Computed values

At the r²SCAN+rVV10//rev-vdW-DF2 level, Rh(cod)Cp adsorbed on Rh(111) precovered with 3.8 NH per nm² (1.57 nm² cell, cod: 1,5-cyclooctadiene) (remark: the same calculation in rev-vdW-DF2 missed its lab check on clean surfaces; the slab's lower magnetic state isn't used) shows a formation energy (against Rh(cod)Cp(g)) of -1.23 eV. According to HISS, F-doped amorphous Ga-Zn-O (one F_O, Ga:Zn = 1:2) (at an O site originally bonded to Ga at 1.89 Å, Zn at 1.96 Å, Zn at 2.01 Å, Zn at 2.02 Å, Fermi level at the conduction band minimum, against ½F2 and ½O2) (remark: a learned potential made the glass; not checked against measurements; one site in one model; the ion has left its site, so it's more like an interstitial near a neutral vacancy) has a defect formation energy E^f[X^q] for q = -1 of 0.16 eV. According to r²SCAN+rVV10//rev-vdW-DF2, adsorbed CH$_2$CCH on Si-terminated CoSi$_2$(111) (remark: the same calculation in rev-vdW-DF2 missed its lab check) has a ΔE$_{form}$ (ref. CH$_4$(g) and H$_2$(g)) of 3.70 eV. At the r2SCAN meta-GGA level, substitutional N at the O site in a-InGaZnO with In:Ga:Zn = 1:4:1 (at an O site originally bonded to Ga at 1.80 Å, Ga at 1.81 Å, Ga at 2.03 Å, Fermi level at the conduction band minimum, against ½N2 and ½O2) (remark: a learned potential made the glass; not checked against measurements, and a related check on crystals missed; one site in one model; includes a lasting rearrangement of the glass) shows a defect formation energy E^f[X^q] for q = +1 of 5.28 eV. At the optB88-vdW//rev-vdW-DF2 level, CH$_3$C(CH$_2$)(CH$_3$)NH$_2$/β-Mo$_2$N(001) (mixed Mo/N termination) (remark: the same calculation in rev-vdW-DF2 missed its lab check) shows a formation energy w.r.t. CH$_4$(g) + NH$_3$(g) + H$_2$(g) of 1.21 eV. According to r²SCAN+rVV10//rev-vdW-DF2, Ru(hfac)2 adsorbed on Ru(0001) (hfac: hexafluoroacetylacetonate) (remark: the same calculation in rev-vdW-DF2 missed its lab check) has a formation energy w.r.t. Ru(s) + H$_2$O(g) + CH$_4$(g) + HF(g) + H$_2$(g) of 16.81 eV. According to r2SCAN meta-GGA, self-trapped holes (a peroxide at charge +2) in amorphous InGaZnO4 (on atoms within a few Å of an O site at the top of the valence band, originally bonded to Zn at 1.89 Å, Zn at 1.98 Å, Zn at 2.00 Å, Zn at 2.00 Å, Fermi level at the conduction band minimum, against the perfect film) (remark: a learned potential made the glass; not checked against measurements, and a related check on crystals missed; a single hole may be bound too weakly; one site in one model; the holes would rather be in the valence band) has a defect formation energy E^f[X^q] for q = +1 of 1.36 eV. According to r2SCAN meta-GGA, self-trapped holes (a peroxide at charge +2) in amorphous Ga-Zn oxide (Ga:Zn = 5:1) (on atoms within a few Å of an O site at the top of the valence band, originally bonded to Ga at 1.86 Å, Zn at 1.96 Å, Zn at 1.97 Å, Ga at 2.14 Å, Fermi level at the conduction band minimum, against the perfect film) (remark: a learned potential made the glass; not checked against measurements, and a related check on crystals missed; a single hole may be bound too weakly; one site in one model) has a defect formation energy E^f[X^q] for q = +1 of 2.06 eV.